DFT results

- copper titanium oxide CuTiO3 (space group P-1), gap: HSE06, wavelength: 193, thickness: 500: r2SCAN+U with independent particles and HSE06's gap spread in the absorption edge across light polarizations 0.10 eV, abs. coeff. (193 nm) 79.90 per μm, maximum theoretical power conversion efficiency (PCE) of a solar absorber layer 500 nm thick 0.9 %, independent-particle electronic dielectric constant 5.02, Abbe number (ν_d) 18.7
- LaFe6Pt2InSb24(11-20) (space group R-3), spin-paired calculation: r²SCAN (remark: may be polar) surface energy γ 0.97 J m⁻²
- Bi4Sc2In6Ga4O21 (space group Cm): r²SCAN polarised reflectance contrast ΔR at 633 nm 12 points, average interband ε_2 from 800 to 2500 nm 1.1, mean absorption cross section per unit volume of a small sphere in water at wavelengths from 700 to 1350 nm 28.6 μm² per μm³, mean absorption cross section per unit volume of a small sphere in water at wavelengths from 400 to 700 nm 15.0 μm² per μm³
- D022 HfAl3, spin-orbit: if heavy: the bands' velocities (r2SCAN, with PBEsol's spin-orbit correction) plasma frequency (r2SCAN, with any SOC correction) 4.97 eV
- YZr3B8 (space group P6/mmm): r²SCAN magnetic moment per atom 0.00 μB/atom
- TaSbN2 (space group R-3m): r2SCAN+rVV10 ratio of the two largest principal plasma energies (smaller/larger) 1, solar-weighted absorptance of a planar surface 44 %, luminous transmittance in daylight (10 nm film) 45 %, plasmonic figure of merit −ε′/ε″ at 633 nm 0.28, reflectance R at λ = 633 nm 54 %, polarised reflectance contrast ΔR at 633 nm 30 points
- half-Heusler ZrCoSb (space group F-43m), (110) surface, no spin: r²SCAN surface energy γ 1.86 J m⁻²
- SiPF7 (space group R3m): r2SCAN+rVV10 E_form -2.99 eV per atom
- Ba16GeO17 (space group P21/m): HSE06 calculated band gap 1.63 eV
- intermetallic Os2TiAl (space group Fm-3m): PBEsol D_calc 13.58 g/cm3, ΔE vs. competing phases 2 meV per atom, Fermi-level density of states 0.66 per eV per atom
- CdZnTe2 (space group P-4m2), carriers: holes: PBEsol, with the gap widened to HSE06's high-frequency dielectric constant with the band gap corrected to the HSE06 value 7.3, total (electronic + ionic) dielectric constant with the gap shifted to that of HSE06 10.1
- dysprosium nickel copper silicide DyNiCuSi2 (space group P4/nmm): r²SCAN G 78 GPa, Young's modulus E 198 GPa
- LaAlTeO6 (space group P312): HSE06 E_form -2.45 eV per atom
- BeGeAs2 (space group I-42d), temperature: 300: Boltzmann equation in r2SCAN r2SCAN direction-averaged lattice thermal conductivity κ_L at 300 K 45.9 W/(m K), r2SCAN BTE phonon thermal conductivity κ_ph in the direction of poorest heat conduction at 300 K 45.24 W/(m K), lattice thermal conductivity anisotropy ratio κ_max/κ_min at 300 K (BTE, r2SCAN) 1.02, average phonon linewidth-to-frequency ratio at 300 K from the Boltzmann transport equation with r2SCAN 0.24 %, proportion of κ_L due to wave-like phonon tunnelling at 300 K (Boltzmann equation, r2SCAN) 0.30 %
- SnP2O6 (space group R-3), temperature: 300, grain: 20: r²SCAN c-axis κ_lat at 300 K from first-principles Boltzmann transport (r²SCAN) 14.89 W/(m K)
- LiY6Al3S14 (space group P3): HSE06 calculated band gap 3.44 eV